We ran r²SCAN+rVV10 on BaSr3F4Cl4 in I4mm (remark: doubtful: it includes the strain energy of another functional's geometry) and found that its ΔH$_{mix}$ relative to BaFCl (P4/nmm) and SrFCl (P4/nmm) is 11.98 meV/atom.